Computed values

| Crystal | Symmetry | Method | Band narrowing at EF from r2SCAN to G0W0 [%] | Occupied band width W_occ (G0W0 starting from r²SCAN) [eV] | Fermi-level renormalisation factor Z from single-shot GW on r²SCAN |
|---|---|---|---|---|---|
| Ba2MgTaO6 | Fm-3m | G0W0@r²SCAN | 3 | 5.50 | 0.45 |
| In5F12 | Im-3 | G0W0@r²SCAN | -13 | 0.99 | 0.59 |
| KBaSnNb3O9 | P3m1 | G0W0@r²SCAN | 7 | 0.74 | 0.62 |
| GeF3 | Pm-3m | G0W0@r²SCAN | 2 | 4.33 | 0.59 |